Computed values

Ba$_{2}$Ag$_{5}$AmS$_{6}$ (space group C2/m)
functional: HSE06
computed minimum direct band gap: 1.58 eV

SrNi$_{4}$B$_{4}$ (space group P4$_{2}$/n)
functional: r2SCAN
smallest boron–boron separation d$_{min}$: 1.76 angstrom
nearest-neighbour bond length d(Ni–B): 2.00 angstrom
nearest-neighbour bond length d(Sr–B): 2.85 angstrom

W$_{2}$Al$_{5}$ (space group P4/mbm)
functional: r2SCAN
incompressibility: 154 GPa

Pd$_{7}$InBi$_{2}$As$_{2}$ (space group C2/m)
functional: r2SCAN
As 4p orbital occupancy per atom: 3.4
As 4p-band center vs. E$_{F}$ (occupied states): -3.76 eV

SrPuI6 (space group C2/c)
functional: r²SCAN+rVV10
Pu 6d orbital occupancy per atom: 2.4
Pu 5f orbital occupancy per atom: 5.1
normalized first moment of the occupied Pu 5f projected density of states about the VBM: -1.26 eV
I 5p orbital occupancy per atom: 5.3
normalized first moment of the occupied I 5p projected density of states about the VBM: -1.22 eV

Cs$_{2}$BaSnO$_{4}$ (space group I$\bar{4}$)
functional: r²SCAN+rVV10
valence-band hole effective mass within the ab plane: 2.7 m₀
effective hole mass along the crystallographic c axis: 49 m₀

Y$_{6}$Sn$_{2}$TeSe$_{3}$ (space group C2/m)
functional: r²SCAN+rVV10
average Y Bader charge: 1.69 e
average Sn Bader charge: -1.98 e
average Te Bader charge: -1.48 e
average Se Bader charge: -1.58 e

Au5GaSn (space group P4/mmm)
functional: r2SCAN
product of resistivity and electron mean free path along the least favourable axis: 11.1 ×10⁻¹⁶ Ω m²

SrAu3Si (space group I4mm)
functional: r2SCAN
Au 5d orbital occupancy per atom: 9.7
Au 5d-band center vs. E$_{F}$ (occupied states): -4.82 eV
Si 3p orbital occupancy per atom: 3.4
Si 3p-band center vs. E$_{F}$ (occupied states): -3.71 eV

CaAl$_{2}$Ge$_{2}$ (space group P6$_{3}$/mmc)
functional: r2SCAN
formation energy: -0.44 eV/atom

CeBrCl$_{3}$ (space group C2/m)
functional: r²SCAN+rVV10
Ce 5d orbital occupancy per atom: 1.9
Ce 4f orbital occupancy per atom: 1.0
normalized first moment of the occupied Ce 4f projected density of states about the VBM: -1.27 eV
Br 4p orbital occupancy per atom: 5.2
normalized first moment of the occupied Br 4p projected density of states about the VBM: -1.32 eV
Cl 3p orbital occupancy per atom: 5.3

LiFe$_{3}$Cl$_{8}$ (space group C2/m)
functional: r²SCAN+U+rVV10
paramagnetic Curie temperature θ$_{p}$: 23 K

NaPuCl$_{6}$ (space group P$\bar{3}$1m)
functional: r²SCAN+rVV10
mean atomic volume: 29.9 Å^3/atom

In$_{2}$SiF$_{6}$ (space group Fm$\bar{3}$m)
functional: r2SCAN
formation energy: -2.73 eV/atom

K$_{3}$ScCl$_{6}$ (space group P2$_{1}$/c)
functional: r²SCAN+rVV10
energy spacing of the two uppermost valence bands: 0.00 eV

Mg$_{2}$CoIrP$_{2}$ (space group Ibam)
functional: r2SCAN
Co 3d PDOS at E$_{F}$ (states/eV/Co atom): 0.56
Ir 5d PDOS at E$_{F}$ (states/eV/Ir atom): 0.38
P 3p PDOS at E$_{F}$ (states/eV/P atom): 0.31

TiTa$_{2}$C$_{2}$ (space group C2/c)
functional: r2SCAN
formation energy: -0.73 eV/atom

Ag2InBS4 (space group I-4)
functional: r2SCAN
valence-band hole effective mass within the ab plane: 0.77 m₀
effective hole mass along the crystallographic c axis: 1.7 m₀

Li$_{3}$SrNbN$_{3}$ (space group R$\bar{3}$)
functional: r²SCAN shifted to the HSE06 gap
n$_{∞}$: 2.35
ε$_{inf}$: 5.53
589 nm refractive index: 2.50
long-wavelength Δn: 0.003
Δn(589 nm): 0.054
reciprocal dispersive power: 11

La$_{4}$NiPt$_{3}$ (space group Pmm2)
functional: r2SCAN
La 5d orbital occupancy per atom: 2.1
La 5d-band center vs. E$_{F}$ (occupied states): -2.51 eV
La 4f orbital occupancy per atom: 0.2
La 4f-band center vs. E$_{F}$ (occupied states): -2.27 eV
Ni 3d orbital occupancy per atom: 8.9
Ni 3d-band center vs. E$_{F}$ (occupied states): -1.56 eV

Ca$_{2}$ZrRuO$_{6}$ (space group P2$_{1}$/c)
functional: r2SCAN
formation energy: -2.81 eV/atom

SrAm$_{2}$Ti$_{2}$O$_{7}$ (space group I4/mmm)
functional: r²SCAN+U
density of electronic states at ε$_{F}$: 0.14 per eV per atom

Sr$_{2}$RhCu$_{2}$ (space group Immm)
functional: r2SCAN
remark: metallic, and in good metals electrons carry most of the heat
K/G: 2.34
longitudinal wave velocity: 3.76 km/s
v$_{t}$: 1.96 km/s
average sound velocity: 2.20 km/s
θ$_{D}$: 233 K
κ$_{min}$: 0.54 W m⁻¹ K⁻¹

ScCuSi$_{2}$ (space group Cmcm)
functional: r2SCAN
Sc 3d PDOS at E$_{F}$ (states/eV/Sc atom): 0.39
Cu 3d PDOS at E$_{F}$ (states/eV/Cu atom): 0.049
Si 3p PDOS at E$_{F}$ (states/eV/Si atom): 0.14

HfZrGa2 (space group Amm2)
functional: r2SCAN
product of resistivity and electron mean free path along the least favourable axis: 31.3 ×10⁻¹⁶ Ω m²

NdSmGeI$_{2}$ (space group P3m1)
functional: r²SCAN+rVV10
remark: 4f levels left out
formation energy relative to the convex hull: 3 meV per atom
crystal density: 5.94 g/cm3
DFT+SOC formation energy: -1.432 eV/atom

Np$_{2}$Tc$_{3}$Si$_{4}$ (space group P2$_{1}$/c)
functional: r2SCAN
average volume of neptunium atoms by Bader partitioning: 19.4 Å^3
average volume of technetium atoms by Bader partitioning: 17.3 Å^3
average volume of silicon atoms by Bader partitioning: 15.2 Å^3

C10H10N2O3 (space group P-1)
functional: r²SCAN+rVV10
elastic modulus c$_{44}$: 10.1 GPa
elastic modulus c$_{55}$: 12.3 GPa
elastic modulus c$_{66}$: 8.0 GPa
elastic modulus c$_{14}$: 0.0 GPa
elastic modulus c$_{15}$: 3.7 GPa
elastic modulus c$_{16}$: -8.8 GPa

CaCd$_{2}$O$_{3}$ (space group P$\bar{3}$m1)
functional: r²SCAN+SOC
spin-orbit-induced spin splitting in the valence band: 0.00 meV
spin-splitting coefficient α$_{VB}$: 0.00 eV Å
SOC-induced conduction-band spin splitting: 0.00 meV
SOC-induced spin-splitting parameter α (conduction band): 0.00 eV Å

Cs$_{3}$Ca$_{2}$H$_{7}$ (space group I4/mmm)
functional: r²SCAN+SOC
spin-orbit-induced spin splitting in the valence band: 0.00 meV
spin-splitting coefficient α$_{VB}$: 0.00 eV Å
SOC-induced conduction-band spin splitting: 0.00 meV
SOC-induced spin-splitting parameter α (conduction band): 0.00 eV Å

Ni$_{2}$CoV$_{2}$O$_{8}$ (space group Cmce)
functional: r²SCAN+U
elastic modulus c$_{11}$: 214 GPa
elastic modulus c$_{12}$: 90.1 GPa
elastic modulus c$_{13}$: 92.2 GPa
elastic modulus c$_{22}$: 248 GPa
elastic modulus c$_{23}$: 94.0 GPa
elastic modulus c$_{33}$: 233 GPa

Mg$_{6}$Pd$_{5}$In (space group Immm)
functional: r2SCAN
Pd 4d PDOS at E$_{F}$ (states/eV/Pd atom): 0.17
In 5s PDOS at E$_{F}$ (states/eV/In atom): 0.10
In 5p PDOS at E$_{F}$ (states/eV/In atom): 0.65